Calculated properties

Task: estimate the r2SCAN+rVV10 shifted to the HSE06 gap result for PuCdRb2S4 (P2/m).
Answer: n∞ 2.37, electronic part of the relative permittivity (εel) 5.64, real refractive index (589 nm) 2.27, long-wavelength Δn 0.265, refractive-index anisotropy at 589 nm 0.123 and direct absorption edge (α = 1 μm⁻¹) 1.57 eV

Task: estimate the r2SCAN shifted to the HSE06 gap result for IrMgY2O6 (P21/c).
Answer: calculated absorption onset energy minus bandgap 0.00 eV, direct absorption edge (α = 10 μm⁻¹) 1.55 eV, absorption coefficient at 589 nm from direct transitions 11 per μm and ideal solar cell efficiency for a 0.5 μm thick absorber with direct absorption only 26.0 %